First-principles data

r2SCAN+U predicts that CuCr2O4 (I41/amd) (at 600 K) has a median heat-carrier MFP of 5.9 nm, a median phonon group velocity (heat-carrying modes) of 3.6 km s⁻¹ and a median lifetime of the phonons responsible for heat conduction of 1.8 ps.

r²SCAN gives MoYN$_3$ (C2/c) (at 300 K) a median heat-carrier MFP of 29 nm, a median phonon group velocity (heat-carrying modes) of 3.0 km s⁻¹ and a median lifetime of the phonons responsible for heat conduction of 9.1 ps.